Simulation summary

| Crystal | Space group | Case | Theory | Remark | Result |
|---|---|---|---|---|---|
| rock-salt ZrN | Fm-3m | Ni migration by the vacancy mechanism, path: the lowest for long-range travel, on Zr's site, paired with a vacancy of Zr | RPBE | a rival form or path lies close; not checked against measurements | migration volume ΔVm = ∂Em/∂P 5.6 Å³; minimum ∂Em/∂ε_biax over orientations, (001) plane, tensile strain positive -151 meV/%; dE_m/dε for in-plane biaxial strain, (001) plane (ε > 0 in tension, max. over orientations) -113 meV/%; lowest (signed) strain coefficient of the migration energy among orientations, under uniaxial tension along [100] -66 meV/%; largest (most positive) strain coefficient of the migration energy among orientations, under uniaxial tension along [100] -35 meV/% |
| Ag | Fm-3m | Zn migration by the vacancy mechanism, path: the lowest for long-range travel, on Ag's site, paired with a vacancy of Ag | r²SCAN | a rival form or path lies close; the same calculation in PBEsol missed its lab check | migration volume ΔVm = ∂Em/∂P 2.4 Å³; minimum ∂Em/∂ε_biax over orientations, (111) plane, tensile strain positive -21 meV/%; dE_m/dε for in-plane biaxial strain, (111) plane (ε > 0 in tension, max. over orientations) -4 meV/%; lowest (signed) strain coefficient of the migration energy among orientations, under uniaxial tension along [100] -43 meV/%; largest (most positive) strain coefficient of the migration energy among orientations, under uniaxial tension along [100] 18 meV/% |
| alpha-tantalum metal | - | Ag–vacancy pair moving on the Ta sublattice, path: the lowest for long-range travel | PBEsol | this method missed its lab check | migration volume ΔVm = ∂Em/∂P 1.6 Å³; minimum ∂Em/∂ε_biax over orientations, (110) plane, tensile strain positive -59 meV/%; dE_m/dε for in-plane biaxial strain, (110) plane (ε > 0 in tension, max. over orientations) 19 meV/%; change in migration barrier per unit tensile strain, uniaxial stress along [100] -6 meV/% |
| hexagonal germania | - | diffusion of interstitial Hf, path: the lowest for long-range travel along one line, charge +4 | PBEsol | a rival form or path lies close; not checked against measurements | migration volume ΔVm = ∂Em/∂P 4.9 Å³; strain derivative of the migration barrier for biaxial strain in the (001) plane (tensile positive) -52 meV/%; lowest (signed) strain coefficient of the migration energy among orientations, under uniaxial tension along [100] -65 meV/%; largest (most positive) strain coefficient of the migration energy among orientations, under uniaxial tension along [100] 22 meV/% |
| cubic yttria | No. 206 | N–vacancy pair moving on the O sublattice, path: the lowest for long-range travel, charge -1 | HSE06 | a rival form or path lies close; not checked against measurements | migration volume ΔVm = ∂Em/∂P 1.7 Å³; minimum ∂Em/∂ε_biax over orientations, (001) plane, tensile strain positive -47 meV/%; dE_m/dε for in-plane biaxial strain, (001) plane (ε > 0 in tension, max. over orientations) 30 meV/%; lowest (signed) strain coefficient of the migration energy among orientations, under uniaxial tension along [110] -47 meV/%; largest (most positive) strain coefficient of the migration energy among orientations, under uniaxial tension along [110] 30 meV/% |